- WCo4Rh4 (space group Cm): PBEsol+DMFT largest paramagnetic-state d-shell local moment at long times 0.632 μB, largest instantaneous d-shell moment m_inst 1.612 μB, m*/m_band 1.700
- Au2GaSn2 (space group Cmc21): r2SCAN+SOC ΔHf -0.12 eV per atom
- half-Heusler TiPdGe: r²SCAN density 7.260 g/cm^3, mean nearest-neighbour distance 2.564 angstrom, unit-cell parameter a 5.921 angstrom, closest interatomic contact involving palladium 2.564 angstrom
- Mg2MnCl6 (space group C2/m), spins alternating (001) planes: LDA highest spin magnetic moment among all atomic sites 4.575 μB